Q: What does HSE06 at r2SCAN's lattice give for Be_{Al}–Zr_{Al} in wurtzite aluminium nitride (space group P6₃mc, no. 186) (charge +1, C1 symmetry)?
A: The mean distance from Be to 3 N neighbours (for the defect's Be) is 1.704 Å.